Simulation summary

With PBEsol+SOC, we obtain for the (100) surface plane of DyMn₂Ge₂ [I4/mmm, No. 139] (7.8 Å slab) an E_surf of 1.9 J/m2.

With r²SCAN, we obtain for the (101) surface plane of La₂PdGa₁₀ [I4/mmm, No. 139] (12.9 Å slab) an E_surf of 0.9 J/m2.

Calculations on the (110) surface of Cr3Si4 [I4/mmm] (6.4 Å film) with LDA (remark: doubtful: it includes the strain energy of another functional's geometry) yield an E_surf of 2.1 J/m2.

With PBEsol, we obtain for the (100) surface plane of Fe₇Ni₃ [C2/m, No. 12] (18.8 Å slab) an E_surf of 2.7 J/m2.